Calculated properties

We ran DFT-r2SCAN on VMn2Zn (P4/mmm) and found that its ρ × λ (worst axis) is 16.7 ×10⁻¹⁶ Ω m² and its spin polarization of the current is 59 %.
When Ga6CuMg2 (C2/m) is calculated with DFT-r2SCAN, the ρ × λ (worst axis) is 13.2 ×10⁻¹⁶ Ω m².
We ran DFT-r2SCAN on Sn4Mg4Sr3 (Immm) and found that its ρ × λ (worst axis) is 344 ×10⁻¹⁶ Ω m².
When PtNi2Sr (R-3m) is calculated with DFT-r2SCAN, the ρ × λ (worst axis) is 73.8 ×10⁻¹⁶ Ω m².
We ran DFT-r2SCAN on Sn3Pt4MnLa2 (P-4m2) and found that its ρ × λ (worst axis) is 59.4 ×10⁻¹⁶ Ω m².
When La5NS4 (R-3m) is calculated with DFT-r2SCAN, the ρ × λ (worst axis) is 18.3 ×10⁻¹⁶ Ω m².
When SrAgAlSn2 (I-4m2) is calculated with DFT-r2SCAN, the ρ × λ (worst axis) is 39.3 ×10⁻¹⁶ Ω m².
We ran DFT-r2SCAN on Zn4La3Ge4 (Immm) and found that its ρ × λ (worst axis) is 28.9 ×10⁻¹⁶ Ω m².
We ran DFT-r2SCAN on ZnNi3Hf2 (P4mm) and found that its ρ × λ (worst axis) is 32.2 ×10⁻¹⁶ Ω m².
We ran DFT-r2SCAN on Pt9PdMn2 (P4/mmm) and found that its ρ × λ (worst axis) is 15.8 ×10⁻¹⁶ Ω m².
We ran DFT-r2SCAN on Ni2Ti2Mg (P4/mbm) and found that its ρ × λ (worst axis) is 24.5 ×10⁻¹⁶ Ω m².
When CdAuCa (Pnma) is calculated with DFT-r2SCAN, the ρ × λ (worst axis) is 19.4 ×10⁻¹⁶ Ω m².
When Sn3Rh4Sr2Sb (P-4m2) is calculated with DFT-r2SCAN, the ρ × λ (worst axis) is 56.3 ×10⁻¹⁶ Ω m².
When Hf5Ti5Ge6 (Amm2) is calculated with DFT-r2SCAN, the ρ × λ (worst axis) is 32.1 ×10⁻¹⁶ Ω m².
When Au2Ag7Pt2 (C2/m) is calculated with DFT-r2SCAN, the ρ × λ (worst axis) is 17.1 ×10⁻¹⁶ Ω m².
When ZnRh2Ba (Pmmn) is calculated with DFT-r2SCAN, the ρ × λ (worst axis) is 79.3 ×10⁻¹⁶ Ω m² and the spin polarization of the current is 18 %.
When Hf3PdPt2In2Al (Amm2) is calculated with DFT-r2SCAN, the ρ × λ (worst axis) is 365 ×10⁻¹⁶ Ω m².
We ran DFT-r2SCAN on Pt8Ge2B (C2/m) and found that its ρ × λ (worst axis) is 25.0 ×10⁻¹⁶ Ω m².
When Ba2PdAu3Ge4 (P-4m2) is calculated with DFT-r2SCAN, the ρ × λ (worst axis) is 41.1 ×10⁻¹⁶ Ω m².
When Sc3P (Pnma) is calculated with DFT-r2SCAN, the ρ × λ (worst axis) is 79.4 ×10⁻¹⁶ Ω m².
We ran r²SCAN+rVV10 on Cr4TiTe8 (P-3m1) and found that its ρ × λ (worst axis) is 75.1 ×10⁻¹⁶ Ω m² and its spin polarization of the current is 32 %.
When GaIn4Mg2Ba (R-3m) is calculated with DFT-r2SCAN, the ρ × λ (worst axis) is 40.3 ×10⁻¹⁶ Ω m².
When VZn2 (I4/mmm) is calculated with DFT-r2SCAN, the ρ × λ (worst axis) is 31.7 ×10⁻¹⁶ Ω m².
We ran DFT-r2SCAN on Sc8CN3S4 (R-3m) and found that its ρ × λ (worst axis) is 25.7 ×10⁻¹⁶ Ω m².